Calculated properties

crystal, space group, case, functional, net spin on the atom (in its Voronoi cell) [electrons]
diamond cubic Si, Fd-3m, "C on Si's site next to interstitial H, charge 0, spin 1/2, about C3v symmetry, nucleus: Si with 4 Si at 2.35 to 2.37 Å, 3.86 Å from the atom with the most spin, mean of 6 alike", DD-PBE0 on HSE06 geometries, 0.006